Computed values

Cs4MoS4 (space group P-43m), on the lattice of Rb4MoS4 / AM05 / largest spin moment on one atom: 1.358 μB
Pr2CoCrO6 (space group R-3) / DFT-HSE06 / largest spin moment on one atom: 2.396 μB
Cs2MoF6 (space group P-3m1, no. 164) / vdW-DF2 / largest spin moment on one atom: 1.643 μB
BaVI4 (space group P2/m, no. 10), spins 120° spiral / HSE06+D3(BJ) / largest spin moment on one atom: 2.690 μB / energy relative to the parallel start: -0.427 meV per V atom
Ba2RuFeO6 (space group Fm-3m, no. 225), +1.5% uniaxial strain along [111] / DFT-HSE06 / largest spin moment on one atom: 4.172 μB
C14H24N2NiO15P4 (space group C2/c), +2% biaxial strain in the (001) plane / optB86b-vdW+U / largest spin moment on one atom: 1.796 μB
MnOF (space group P41212, no. 92) / DFT-HSE06 (remark: not the ground state) / largest spin moment on one atom: 3.553 μB
Nb3VS8 (space group P-6m2) / SCAN+rVV10 / largest spin moment on one atom: 1.066 μB
EuSn2Si2 (space group P42mc) / PBE+U / largest spin moment on one atom: 6.780 μB
Mn6Te5S (space group R3, no. 146), +1.6% uniaxial strain along [11-20], other dimensions held / DFT (LDA) / largest spin moment on one atom: 4.260 μB
C12H11Cl3CoN6 (space group P-1, no. 2), at 1 GPa / r²SCAN+rVV10 / largest spin moment on one atom: 2.457 μB
Ag2Cr3NbS8 (space group R-3m, no. 166), spins 120° order / DFT (LDA) / largest spin moment on one atom: 2.401 μB / energy relative to the parallel start: 27.27 meV per Cr atom
PdNiF6 (space group R-3, no. 148), spins 90° spiral / AM05 / largest spin moment on one atom: 1.495 μB / energy relative to the parallel start: 13.14 meV per Ni atom
MoTlOF2 (space group P4/mmm, no. 123) / DFT (LDA) (remark: doubtful) / largest spin moment on one atom: 0.000 μB
O (space group P42/mnm), at 4 GPa / DFT (LDA) / largest spin moment on one atom: 0.529 μB
VIrCoGa (space group F-43m, no. 216) / DFT-HSE06 / largest spin moment on one atom: 1.764 μB